Simulation summary

compound	system	method	remark	result
an O vacancy near the interface of amorphous Al2O3 on β-Ga2O3(-201)	1.4 Å into the amorphous Al2O3 from interface 1	HISS	one site in one model; a metastable level in HSE06; the same calculation in HSE06 missed its lab check	thermodynamic transition level ε(+1/0) relative to the β-Ga2O3 VBM 4.34 eV
near-interface O vacancy in a-SiO2/β-Ga2O3(-201)	1.0 Å into the β-Ga2O3 from interface 1, at a site bonded to 3 Ga	r2SCAN	one site in one model; the same calculation in HSE06 missed its lab check	thermodynamic transition level ε(+2/0) relative to the β-Ga2O3 VBM 1.54 eV